Computed values

formula & symmetry & case & method & remark & result \\
\hline
V5RuGa2 & P-4m2 & - & r2SCAN meta-GGA & - & density of states within about 0.2 eV of the Fermi level 1.014 states/eV per atom \\
CuHfN2 & P3m1 & - & HSE06 hybrid DFT & - & lowest optical phonon at the zone centre (negative if imaginary) 71.79 cm⁻¹ \\
Ga3N2As & P3m1 & - & PET-OMAD-S (machine-learned potential) & - & lowest optical phonon at the zone centre (negative if imaginary) 71.48 cm⁻¹ \\
HfZr3Au8 & Immm & - & r2SCAN+SOC & - & density of states within about 0.4 eV of the Fermi level 0.484 states/eV per atom \\
Sr2ZnO3 & Immm & - & rigid-ion Morse (force field) & - & volume 15.0 Å³ per atom \\
La6MoO12 & R-3 & (10-10)-plane biaxial strain: +1.5% & r2SCAN meta-GGA & - & lowest optical phonon at the zone centre (negative if imaginary) 78.97 cm⁻¹; mean electronic relative permittivity 4.550; long-wavelength refractive index (mean over directions) 2.133 \\
Mg5ZnO6 & R32 & (0001)-plane biaxial strain: +1% & PET-OMat-S (machine-learned potential) & - & mean lattice thermal conductivity at 300 K 20.71 W/(m K); lattice thermal conductivity across the c axis at 300 K 15.05 W/(m K); lattice thermal conductivity along the c axis at 300 K 32.05 W/(m K); mean lattice thermal conductivity at 300 K with a single isotope of each element 21.27 W/(m K) \\
Ag7TaO6 & R3 & - & MACE-MPA-0+D3(BJ) (machine-learned potential) & - & energy of formation -0.76 eV per atom \\
1T-PdS2 & - & - & r2SCAN+rVV10 & - & lowest optical phonon at the zone centre (negative if imaginary) 258.3 cm⁻¹ \\
ScGeSe3 & Cmc2_1 & (010)-plane biaxial strain: +0.5% & r2SCAN+rVV10 & without LO-TO splitting & top optical phonon 282 cm⁻¹ \\
CdZnS2 & R3m & applied [0001]–[11-20] shear of +1.5% & DFT (PBEsol) & doubtful & mean electronic relative permittivity 6.312; long-wavelength refractive index (mean over directions) 2.512 \\
δ-TaNO & - & - & optB88-vdW & - & energy of formation -2.32 eV per atom \\